{"compound": "Pd5Sr", "space_group": "P6/mmm, hexagonal", "system": "point defect La_Sr, 1 in every 6 substituted", "method": "AM05", "density of states within about 0.4 eV of the Fermi level [states/eV per atom]": 0.847}